Within r2SCAN, the Ir2CoAl (11-20) surface (P3m1) (5.4 Å film) is found to have a net magnetization of 0.56 μB per atom.
Within r2SCAN, MgEr2 (I4/mmm) is found to have a net magnetization of 2.27 μB per atom.
Within r2SCAN, the Fe4Pt (1 1 0) surface (I4/m) (9.2 Å film) is found to have a net magnetization of 2.51 μB per atom.
Within HSE06, the Fe5Rh (1 0 0) surface (C2/m) (17.2 Å film) is found to have a net magnetization of 2.64 μB per atom.
Within r2SCAN, Mn2ZnC (R3m) is found to have a net magnetization of 1.21 μB per atom.
Within HSE06, Li3PrSb2 (P-3m1) is found to have a net magnetization of 0.35 μB per atom.
A 2D sheet of HfTiVSe6 (Cm) (1 layer) was studied in r²SCAN+D3(BJ), where its net magnetization equals 0.15 μB per atom.
The (010) surface of BaCuCrTe3 (P21/m) (10.5 Å film) was studied in MS1, where its net magnetization equals 0.50 μB per atom.